Calculated properties

HSE12+SOC gives TaPt2SSe5 (P3m1) (+1.6% biaxial strain in the (0001) plane, other dimensions held) a density of electronic states g(E) within roughly 0.2 eV on either side of the Fermi level of 0.198 states/eV per atom.